HSE06 run on rubidium potassium cerium chloride RbK₂CeCl₆ (space group P2₁/c, No. 14) finished: computed smallest valence-to-conduction band separation at the same k-point = 4.87 eV
HSE06 run on BaO₆SbTe (space group P312, No. 149) finished: computed smallest valence-to-conduction band separation at the same k-point = 3.31 eV
HSE06 run on CsMnGa₂(PO₄)₃·2H₂O (space group C2/c, No. 15) finished: computed smallest valence-to-conduction band separation at the same k-point = 4.93 eV
HSE06 run on intermetallic TiRuRhAl (space group F4̄3m, No. 216) finished: computed smallest valence-to-conduction band separation at the same k-point = 0.48 eV, bandgap calculated with spin–orbit coupling (SOC) = 0.45 eV, computed direct band gap with SOC = 0.46 eV
HSE06 run on rubidium thallium silver chloride RbTlAgCl₃ (space group P2₁/m, No. 11) finished: computed smallest valence-to-conduction band separation at the same k-point = 3.56 eV, bandgap calculated with spin–orbit coupling (SOC) = 3.44 eV, computed direct band gap with SOC = 3.49 eV
HSE06 run on samarium iron oxide Sm₃Fe₅O₁₂ (space group Ia3̄d, No. 230) (remark: 4f levels left out) finished: computed smallest valence-to-conduction band separation at the same k-point = 3.31 eV
HSE06 run on C₁₁H₁₁NO₅Zn (space group P1̄, No. 2) finished: computed smallest valence-to-conduction band separation at the same k-point = 4.48 eV, bandgap calculated with spin–orbit coupling (SOC) = 4.45 eV
HSE06 run on lanthanum iron gallium oxide La₂FeGaO₆ (space group P2₁/c, No. 14) finished: computed smallest valence-to-conduction band separation at the same k-point = 3.44 eV